SnB2O3F2 in P31m | RPA@r2SCAN | formation energy -2.51 eV per atom
AgPd in Fd-3m | LDA | formation energy -0.05 eV per atom